Calculated properties

| Formula | Space group | Case | Theory | Remark | Surface energy σ [J/m2] | experiment |
|---|---|---|---|---|---|---|
| orthorhombic perovskite CdSnO3(100) surface | - | film thickness 11.2 Å | WC | doubtful: it includes the strain energy of another functional's geometry | 1.4 | - |
| MgNi4As2 | P42/mnm | (001) surface, 5.5 Å film | SevenNet-l3i5 (machine-learned potential) | - | 1.2 | - |
| CaNiSi2(001) surface | Cmcm, orthorhombic | film thickness 5.8 Å | hybrid DFT (HSE06) | doubtful: it includes the strain energy of another functional's geometry | 1.4 | - |
| MnTiF6 | Fm-3m | (001) surface, 4.0 Å film | MACE-MPA-0 (machine-learned potential) | - | 0.4 | - |
| V6Au(10-10) surface | R-3, rhombohedral | film thickness 6.4 Å | r2SCAN+D3(BJ)-ATM+SOC | doubtful: it includes the strain energy of another functional's geometry | 2.8 | - |
| Sc4AsSe4(001) surface | I4/m, tetragonal | film thickness 8.1 Å | BEEF-vdW | doubtful: it includes the strain energy of another functional's geometry | 0.4 | - |
| NbVMo2(110) surface | Fm-3m, cubic | film thickness 8.8 Å | PET-MAD-S 1.6 (machine-learned potential) | - | 2.6 | - |
| BaPdAlSi2(100) surface | I-4m2, tetragonal | film thickness 4.3 Å | DFT (r2SCAN) | - | 0.8 | - |
| Rb2UO4(100) surface | I4/mmm, tetragonal | film thickness 4.3 Å | DFT (r2SCAN) | - | 0.6 | - |
| Pd2AsTe | P21/c | (010) surface, 12.9 Å film | DFT (r2SCAN) | - | 0.7 | - |
| Pb3O4(100) surface | Pbam, orthorhombic | film thickness 13.6 Å | DFT (LDA) | doubtful: it includes the strain energy of another functional's geometry | 0.4 | - |
| VSiO3 | C2/c | (001) surface, 5.0 Å film | DFT (r2SCAN) | not the ground state | 1.4 | - |
| Al2O3 | P21/c | (001) surface, 10.1 Å film | BLYP | doubtful: it includes the strain energy of another functional's geometry | 1.0 | Al2O3 (phase not stated): mean surface energy = 0.905 J/m² (face) |
| SrSnS2(010) surface | Cm, monoclinic | film thickness 8.8 Å | DFT (LDA) | doubtful: it includes the strain energy of another functional's geometry | 0.4 | - |
| BaBiS2F(100) surface | P4/nmm, tetragonal | film thickness 6.3 Å | vdW-DF3-opt1 | doubtful: it includes the strain energy of another functional's geometry | 0.8 | - |
| Co3PdNi2(101) surface | P4/mmm, tetragonal | film thickness 4.9 Å | hybrid DFT (HSE06) | doubtful: it includes the strain energy of another functional's geometry | 1.7 | - |
| RhPt2(001) surface | I4_1/amd, tetragonal | film thickness 5.8 Å | r2SCAN+rVV10 | doubtful: it includes the strain energy of another functional's geometry | 2.7 | - |
| Au3Cu(100) surface | I4/mmm, tetragonal | film thickness 4.0 Å | DFT (LDA) | doubtful: it includes the strain energy of another functional's geometry | 1.9 | - |
| SrLa2P(11-20) surface | R3m, rhombohedral | film thickness 4.1 Å | DFT (r2SCAN) | - | 0.7 | - |
| ZrTiCu(110) surface | I4mm, tetragonal | film thickness 8.6 Å | PET-OMat-S (machine-learned potential) | - | 1.7 | - |
| Ca2MgAg3(10-10) surface | P-3m1, trigonal | film thickness 4.3 Å | HSEsol | doubtful: it includes the strain energy of another functional's geometry | 0.8 | - |
| CsSrCl3(100) surface | P4/mbm, tetragonal | film thickness 7.8 Å | PET-OMAD-S (machine-learned potential) | - | 0.2 | - |
| Ta6Nb5(001) surface | C2/m, monoclinic | film thickness 12.4 Å | hybrid DFT (HSE06) | doubtful: it includes the strain energy of another functional's geometry | 2.8 | - |
| La3Zn2Al(110) surface | P4/mmm, tetragonal | film thickness 13.0 Å | DFT (r2SCAN) | - | 0.8 | - |